First-principles data

HfCl₄ adsorbate on hydroxylated monoclinic ZrO₂(-111) with surface densities of 2.3 nm⁻² terminal OH, 2.3 nm⁻² bridging OH and 2.3 nm⁻² H₂O, molecular adsorption, coverage 0.75 nm⁻² | r2SCAN+rVV10 (remark: a bond of the surface opens) | Q_Bader(adsorbate), net -0.16 e | change in vacuum level on adsorption 0.96 eV
Rh(211) with adsorbed CH₃CH₂CH | rev-vdW-DF2 | adsorbate net charge from Bader charge analysis -0.15 e | ΔΦ upon adsorption (1 adsorbate per 1.07 nm²) -0.30 eV | wavenumber of the stiffest harmonic adsorbate mode 3006 cm-1
SiH₄ adsorbed on fluorinated monoclinic HfO₂(001) with 7.6 bridging F per nm², molecular adsorption, coverage 0.95 nm⁻² | r2SCAN+rVV10 (remark: one of several forms of this termination; the surface is metastable, as it has a lower form) | Q_Bader(adsorbate), net 0.06 e | change in vacuum level on adsorption -0.41 eV
tricarbonyl(1,3-cyclohexadiene)ruthenium adsorbed on amorphous SiO2 with 4.1 Si-CH3 per nm², molecular adsorption, coverage 0.69 nm⁻² | r2SCAN+rVV10 (remark: one small patch, and a learned potential made the glass) | Q_Bader(adsorbate), net 0.00 e | change in vacuum level on adsorption -0.08 eV
Ni(CO) adsorbed on Ni(111) | rev-vdW-DF2 | adsorbate net charge from Bader charge analysis -0.25 e | ΔΦ upon adsorption (1 adsorbate per 0.85 nm²) -0.13 eV | wavenumber of the stiffest harmonic adsorbate mode 1474 cm-1
Si₂H₆/Ru(0001) with 2.5 acac nm⁻² preadsorbed, 1.59 nm² cell, acac: acetylacetonate | rev-vdW-DF2 (remark: an adsorbate has partly split; an adsorbed state may be short-lived; it may split as it lands) | adsorbate net charge from Bader charge analysis 0.45 e | work function change upon adsorption, ΔΦ -0.10 eV | wavenumber of the stiffest harmonic adsorbate mode 2107 cm-1
NF3 adsorbed on Si0.5Ge0.5(100)-(2×1), with one H on each dimer atom, coverage 0.82 per nm², intact | r2SCAN+rVV10 (remark: one random arrangement of the alloy; at best metastable, as a reacted form is lower in r2SCAN+rVV10) | Q_Bader(adsorbate), net -0.04 e | change in vacuum level on adsorption -0.03 eV
octafluorocyclobutane adsorbed on bare Ge(100), with buckled dimers (p(2×2)), molecular adsorption, coverage 0.78 nm⁻² | r2SCAN+rVV10 | Q_Bader(adsorbate), net -0.08 e | change in vacuum level on adsorption -0.10 eV
RuCp2 adsorbed on 4H-SiC(0001), with one OH on each top Si atom, coverage 1.02 per nm², intact | r2SCAN+rVV10 (remark: an idealized termination) | Q_Bader(adsorbate), net 0.01 e | change in vacuum level on adsorption -0.03 eV
AlI₄(ads) on Al₃Ti(110) with Al termination | rev-vdW-DF2 (remark: a pose with a barely broken bond is lower; some starts fell apart, so it may be short-lived) | adsorbate net charge from Bader charge analysis -0.75 e | ΔΦ upon adsorption (1 adsorbate per 1.4 nm²) 0.62 eV | wavenumber of the stiffest harmonic adsorbate mode 374 cm-1
SiI4 adsorbed on bare Si(100), with buckled dimers (p(2×2)), coverage 0.85 per nm², intact | r2SCAN+rVV10 (remark: at best metastable, as a reacted form is lower in r2SCAN+rVV10) | Q_Bader(adsorbate), net -0.01 e | change in vacuum level on adsorption -0.59 eV
AlCl₃ adsorbed on GaN(0001) with OH on 3/4 of the top Ga atoms and H₂O on the remaining 1/4, molecular adsorption, coverage 0.95 nm⁻² | r2SCAN+rVV10 (remark: the slab has an unscreened polarization field; the surface is metastable, as it has a lower form; a bond of the surface opens) | Q_Bader(adsorbate), net 0.18 e | change in vacuum level on adsorption 1.81 eV